DFT results

LAK on r2SCAN geometries run on amorphous InGaZnO4 (cooled at 3 K/ps), O atom (bonded to 1 In, 1 Ga and 1 Zn; 2.60 Å from the defect) at an O vacancy with one H 3.7 Å away (charge -1; as H on metal; the missing O was bonded to 1 In, 1 Ga and 2 Zn; the metals nearest to the vacant site are Ga at 1.2 Å, Ga at 1.7 Å, Ga at 2.8 Å, Zn at 3.0 Å and In at 3.3 Å) (remark: such values missed their lab check; a learned potential made the glass; it may ionize in a larger cell; metals trap two of the electrons, and in HSE06 such forms are almost never as stable as charge +1; the sign means little, as η is near 1) finished: quadrupole coupling C_Q of ¹⁷O = -4.23 MHz
DFT (r2SCAN) run on a-InZnO (In:Zn = 5:1), O atom (bonded to 2 In and 2 Zn at 1.97 to 2.21 Å), pristine structure from quench run 5 (remark: such values missed their lab check; a learned potential made the glass) finished: quadrupole coupling C_Q of ¹⁷O = 1.76 MHz, field-gradient asymmetry η = 0.69
LAK on r2SCAN geometries run on amorphous In-Ga-Zn oxide (In:Ga:Zn = 5:1:6), O atom (bonded to 2 In and 1 Ga; 3.07 Å from the defect) at an O vacancy (charge 0; the missing O was bonded to 2 In and 2 Zn; nearest metals In at 1.8 Å, In at 1.9 Å, Zn at 2.0 Å, Zn at 2.6 Å and Ga at 3.7 Å) (remark: such values missed their lab check; a learned potential made the glass) finished: quadrupole coupling C_Q of ¹⁷O = 4.29 MHz
LAK on r2SCAN geometries run on a-InZnO (In:Zn = 2:1), O atom (bonded to 2 In and 2 Zn; 3.52 Å from the defect) at an O vacancy (charge 0; the missing O was bonded to 2 In and 1 Zn; nearest metals In at 1.5 Å, In at 1.9 Å, Zn at 2.1 Å, Zn at 3.6 Å and In at 3.6 Å) (remark: such values missed their lab check; a learned potential made the glass; includes a lasting rearrangement of the glass) finished: quadrupole coupling C_Q of ¹⁷O = 3.28 MHz
LAK on r2SCAN geometries run on a-InGaO (In:Ga = 3:1), O atom (of a hydroxyl; neighbours In at 2.20 Å (which has 5 O), In at 2.24 Å (6 O), In at 2.27 Å (6 O); H at 1.017 Å; 1.02 Å from the defect) at an O vacancy holding two H (charge +2; as one H on metal and a hydroxyl; the missing O was bonded to 4 In; nearest metals In at 2.2 Å, In at 2.2 Å, In at 2.2 Å, In at 2.7 Å and In at 3.8 Å) (remark: such values missed their lab check; a learned potential made the glass; the sign means little, as η is near 1) finished: quadrupole coupling C_Q of ¹⁷O = -3.66 MHz, field-gradient asymmetry η = 0.97
DFT (r2SCAN) run on a-GaZnO (Ga:Zn = 1:2), O atom (bonded to 1 Ga and 2 Zn; 2.96 Å from the defect) at an O vacancy holding one H (charge -1; as H on metal; the missing O was bonded to 1 Ga and 3 Zn; nearest metals Zn at 1.8 Å, Zn at 1.9 Å, Zn at 1.9 Å, Ga at 2.3 Å and Zn at 3.2 Å) (remark: such values missed their lab check; a learned potential made the glass; metals trap two of the electrons, and in HSE06 such forms are almost never as stable as charge +1) finished: quadrupole coupling C_Q of ¹⁷O = 5.02 MHz, field-gradient asymmetry η = 0.44
HSE06 on r2SCAN geometries run on a-GaZnO (Ga:Zn = 2:1), O atom (bonded to 3 Ga and 1 Zn; 3.70 Å from the defect) at an O vacancy (charge 0; the missing O was bonded to 2 Ga and 1 Zn; nearest metals Zn at 1.5 Å, Ga at 1.6 Å, Ga at 1.8 Å, Ga at 3.1 Å and Ga at 3.3 Å) (remark: such values missed their lab check; a learned potential made the glass) finished: quadrupole coupling C_Q of ¹⁷O = 2.32 MHz
HSE06 on r2SCAN geometries run on a-GaZnO (Ga:Zn = 5:1), O atom (bonded to 2 Ga and 1 Zn; 3.88 Å from the defect) at interstitial H (charge -1; as H on metal; nearest metals Ga at 1.7 Å, Ga at 1.8 Å, Ga at 2.8 Å, Ga at 3.0 Å and Ga at 3.6 Å) (remark: such values missed their lab check; a learned potential made the glass; usually not the lowest form at this charge; includes a lasting rearrangement of the glass) finished: quadrupole coupling C_Q of ¹⁷O = 5.61 MHz
LAK on r2SCAN geometries run on amorphous In-Ga-Zn-O (In:Ga:Zn = 1:1:4), O atom (bonded to 4 Zn; 2.86 Å from the defect) at an O vacancy holding one H (charge -1; as H on metal; the missing O was bonded to 1 In and 2 Zn; nearest metals Zn at 1.6 Å, Zn at 1.8 Å, In at 1.8 Å, Zn at 2.8 Å and In at 2.9 Å) (remark: such values missed their lab check; a learned potential made the glass; metals trap two of the electrons, and in HSE06 such forms are almost never as stable as charge +1) finished: quadrupole coupling C_Q of ¹⁷O = -2.85 MHz
LAK on r2SCAN geometries run on a-InGaO (In:Ga = 1:1), O atom (bonded to 3 In and 1 Ga; 3.21 Å from the defect) at an O vacancy (charge +2; the missing O was bonded to 1 In and 2 Ga; nearest metals Ga at 1.8 Å, Ga at 2.3 Å, In at 2.5 Å, In at 3.1 Å and In at 3.4 Å) (remark: such values missed their lab check; a learned potential made the glass; the sign means little, as η is near 1) finished: quadrupole coupling C_Q of ¹⁷O = -2.59 MHz
HSE06 on r2SCAN geometries run on amorphous In-Ga-Zn-O (In:Ga:Zn = 1:2:1), O atom (bonded to 2 In and 2 Zn; 2.66 Å from the defect) at an O vacancy with one H 3.9 Å away (charge -1; as H on metal; the missing O was bonded to 1 In and 2 Ga; the metals nearest to the vacant site are In at 1.4 Å, Ga at 1.7 Å, Zn at 2.2 Å, Ga at 2.8 Å and Zn at 3.6 Å) (remark: such values missed their lab check; a learned potential made the glass; metals trap two of the electrons, and in HSE06 such forms are almost never as stable as charge +1; the sign means little, as η is near 1) finished: quadrupole coupling C_Q of ¹⁷O = 2.50 MHz
HSE06 on r2SCAN geometries run on amorphous In-Ga-Zn oxide (In:Ga:Zn = 2:1:1), O atom (bonded to 3 In and 1 Ga; 3.21 Å from the defect) at an O vacancy holding one H (charge +1; as H on metal; the missing O was bonded to 3 In and 1 Zn; nearest metals In at 2.0 Å, Zn at 2.0 Å, In at 2.3 Å, In at 2.4 Å and Ga at 3.2 Å) (remark: such values missed their lab check; a learned potential made the glass) finished: quadrupole coupling C_Q of ¹⁷O = 1.80 MHz
HSE06 on r2SCAN geometries run on amorphous In-Ga-Zn-O (In:Ga:Zn = 1:3:6), O atom (bonded to 2 Ga and 1 Zn; 1.89 Å from the defect) at interstitial H (charge -1; as a hydroxyl; nearest metals Zn at 2.4 Å, Ga at 2.4 Å, Ga at 2.6 Å, Ga at 2.8 Å and Zn at 3.1 Å) (remark: such values missed their lab check; a learned potential made the glass; metals trap two of the electrons, and in HSE06 such forms are almost never as stable as charge +1; the sign means little, as η is near 1) finished: quadrupole coupling C_Q of ¹⁷O = -4.15 MHz
LAK on r2SCAN geometries run on amorphous In-Zn oxide (In:Zn = 1:1), O atom (bonded to 4 In; 3.91 Å from the defect) at an O vacancy (charge +2; the missing O was bonded to 2 In and 2 Zn; nearest metals In at 2.1 Å, In at 2.2 Å, Zn at 2.4 Å, Zn at 2.7 Å and Zn at 3.3 Å) (remark: such values missed their lab check; a learned potential made the glass; the sign means little, as η is near 1) finished: quadrupole coupling C_Q of ¹⁷O = -1.79 MHz
LAK on r2SCAN geometries run on amorphous In-Ga-Zn oxide (In:Ga:Zn = 10:1:1), O atom (bonded to 3 In; 2.69 Å from the defect) at interstitial H (charge +1; as a hydroxyl; nearest metals In at 2.4 Å, In at 2.6 Å, In at 2.7 Å, In at 2.8 Å and In at 3.1 Å) (remark: such values missed their lab check; a learned potential made the glass) finished: quadrupole coupling C_Q of ¹⁷O = 3.91 MHz
HSE06 on r2SCAN geometries run on a-InGaO (In:Ga = 1:2), O atom (bonded to 3 Ga; 3.50 Å from the defect) at interstitial H (charge -1; as a hydroxyl; nearest metals Ga at 2.5 Å, Ga at 2.6 Å, In at 2.8 Å, In at 3.0 Å and In at 3.1 Å) (remark: such values missed their lab check; a learned potential made the glass; metals trap two of the electrons, and in HSE06 such forms are almost never as stable as charge +1; includes a lasting rearrangement of the glass) finished: quadrupole coupling C_Q of ¹⁷O = 5.99 MHz